La7 O48 Sr1 Y24 (P-1)
functional: HSE
theoretical VBM–CBM gap: 0.38 eV

Al1 B8 Nb1 Ti2 (P6/mmm)
functional: r²SCAN
ΔHf: -0.75 eV per atom

B1 Ga7 Nb8 O32 (1 1 -1) (Cm)
functional: r²SCAN
surface energy: 0.93 J/m2

Dy1 Ge1 Pd5 (0 0 1) (P4/mmm)
functional: the study of adsorption in the RPA (on RPBE's orbitals and structures)
RPA energy of H at the top site relative to its most stable non-top site: 0.28 eV

NiVTe2 (Pmna)
functional: r²SCAN
volume: 23.1 A^3/atom

In1 Sc1 Te3 (Cmc21)
functional: HISS
theoretical Eg (HISS): 1.45 eV
theoretical HISS minimum direct gap minus fundamental gap: 0.11 eV

La5CS4 (I4/m), (001) surface
functional: RPBE
remark: on (001), next to C and La
RPBE energy barrier for N2 dissociation from the molecularly adsorbed state: 0.23 eV
RPBE dissociative adsorption energy of N2 (adjacent fragments): -0.90 eV

K1 La1 Te2 (R-3m)
functional: HSE
theoretical smallest direct band-gap energy Eg,dir: 2.85 eV
theoretical band-gap energy (incl. SOC): 1.96 eV

Au2 Se3 Sn1 (Cc)
functional: r2SCAN+rVV10
theoretical density: 7.98 g/cc
decomposition energy (negative if stable): 101 meV/atom
cohesive energy per atom: 3.35 eV per atom

Hf1 Mo1 Si1 (Pnma)
functional: r2SCAN+rVV10
bulk modulus B0: 201 GPa

Ir1 Lu1 Mg2 (Cmcm)
functional: r²SCAN
shear modulus: 35 GPa
modulus of elasticity in tension: 92 GPa

Ag8Cd16AuAl7O32 (C2)
functional: r²SCAN
shear modulus: 17 GPa
modulus of elasticity in tension: 47 GPa

Ba1 Li1 Sb1 (Pnma), elements: metals
functional: r²SCAN
minimum site-exchange energy of two unlike atoms: 1.63 eV

O4 Sb1 Sc1 (C2/c)
functional: HSE
theoretical VBM–CBM gap: 4.51 eV

Ni2Si (dinickel silicide) (I4/mmm), (1 0 1) surface plane, nonmagnetic calculation
functional: r²SCAN
work function φ: 4.54 eV
observed: Ni2Si (Pnma): work function = 4.79 eV (polycrystal)

Ag2 Ga2 S3 Se1 (C2)
functional: a fit to the RPA's screening (on r2SCAN's bands)
range-separation parameter μ: 1.26 Å⁻¹

Mo2 O8 Pb1 Tl2 (11-20) (R-3m), against: GaAs
functional: band alignment (HSE06, as a correction to r2SCAN+rVV10)
remark: the crystal distorts in a learned potential
ΔEc relative to GaAs (HSE06): 0.91 eV
valence-band discontinuity ΔEv seen by holes from GaAs (HSE06 hybrid functional): 1.82 eV
barrier height min(Φe, Φh) from GaAs at the HSE06 level: 0.91 eV

O32 W1 Zr15 (1 0 0) (I-42m)
functional: r²SCAN
remark: perhaps lowered by a distortion
surface energy: 2.55 J/m2

Ba6RhPt2 (Pnnm), (213) surface
functional: r²SCAN
surface energy: 0.45 J/m2

PbS (lead monosulfide) (Cmcm), vacancy on the Pb sublattice (VPb)
functional: the study of a defect in HSE06 (with r2SCAN+rVV10's lattice and size correction)
EC − ED (HSE06): 1.09 eV
HSE06 acceptor ionisation energy of the defect, measured from the top of the valence band: 0.57 eV
deepest defect energy level above the VBM or below the CBM, whichever is closer (DFT-HSE06): 0.57 eV

PrCd2Sb (P4/mmm)
functional: r2SCAN+rVV10
remark: 4f moments left out
magnetization M: 0.00 μ_B/atom

La1 Pm2 Si4 (Immm)
functional: r²SCAN
shear modulus: 62 GPa
modulus of elasticity in tension: 150 GPa

Mg1 O9 Zr4 (C2/m)
functional: r²SCAN
theoretical density: 5.36 g/cc
decomposition energy (negative if stable): 64 meV/atom
cohesive energy per atom: 7.14 eV per atom

C4 Nb5 (I4/m), neutral vacancy on the C sublattice (VC), under carbon-rich conditions
functional: r²SCAN
defect formation enthalpy ΔHf: 1.42 eV